Task: estimate the PBEsol on rescaled r2SCAN geometries result for a freestanding 0.62-nm-thick (111)-oriented thin film of nickel silicide (NiSi₂) [Fm3̄m] (6-atomic-layer slab, both surfaces Si-terminated, unrelaxed spacing of 0.78 Å to the subsurface Ni layer, ordered Cl adlayer (8 atoms/nm²) on the top surface, T = 300 K, transport along [101̄]) (remark: not checked against measurements; for the clean film: a slightly lower magnetic state may exist).
Answer: ballistic conductance normalised by that of the bare film for the same transport direction 1.04

Q: What does PBEsol + non-self-consistent spin-orbit coupling on rescaled r2SCAN geometries give for a freestanding 1.09-nm-thick (110)-oriented thin film of Ir [Fm3̄m] (thickness: 8 atomic layers, top-side adsorbate: ordered H at 9.5 atoms/nm², temperature: 300 K, transport direction: [11̄0]) (remark: not checked against measurements; for the clean film: a lower magnetic state may have been missed; for the clean film: functionals differ widely on its moments)?
A: The ballistic conductance normalised by that of the bare film for the same transport direction is 1.11.

Q: What does PBEsol + non-self-consistent spin-orbit coupling on rescaled r2SCAN geometries give for a freestanding 0.8-nm-thick (0001)-oriented thin film of molybdenum phosphide (MoP) [P6̄m2] (thickness 5 atomic layers, two Mo-terminated surfaces, plus an ordered top-side N adlayer, areal density 5.5 at./nm², T = 300 K, I ∥ [112̄0]) (remark: not checked against measurements; for the clean film: functionals differ widely on its moments)?
A: The ballistic conductance normalised by that of the bare film for the same transport direction is 0.424.

Task: estimate the r2SCAN meta-GGA result for a freestanding 1.76-nm-thick (111)-oriented thin film of Rh [Fm3̄m] (thickness: 8 atomic layers, top-side adsorbate: ordered F at 8 atoms/nm², temperature: 300 K, transport direction: [12̄1]) (remark: not checked against measurements; for the clean film: the relaxation wasn't fully converged; for the clean film: magnetic here, unlike the bulk, perhaps spuriously; for the clean film: its moments are unsure; for the clean film: functionals differ widely on its moments).
Answer: ballistic conductance normalised by that of the bare film for the same transport direction 0.920